Si0.5Ge0.5(100)-(2×1), with one H on each dimer atom, reaction AsH3 → AsH2* + H* (opening one of the surface's Si-Ge bonds), 1.22 nm² cell by r2SCAN+rVV10 (remark: this method missed its lab check on barriers; one random arrangement of the alloy) → activation barrier (from the adsorbed state) 1.83 eV, transition-state energy (relative to the separated reactants) 1.61 eV